S substituting for Si at the (103)[010] symmetric tilt grain boundary in C11b WSi2, one solute atom per 1.00 nm² by r2SCAN (remark: not checked against measurements) => minimum segregation energy over all sites, relative to a substitutional site in bulk WSi2 (negative if bound) -0.74 eV
Co_W substitutional defect at the coincidence-site interface of tetragonal-phase WSi2(110) and Ti-terminated TiN(111), W replaced by a solute atom 3.4 Å from the interface, coverage one solute per 0.71 nm², 4 and 9 surface cells matched, relative rotation 0.2°, TiN strained 1.2% and 0.4% by r2SCAN (remark: not checked against measurements; an idealized interface, with no sites tried inside the TiN) => segregation energy from substitutional solution in the WSi2 bulk (negative when the solute is bound) -0.14 eV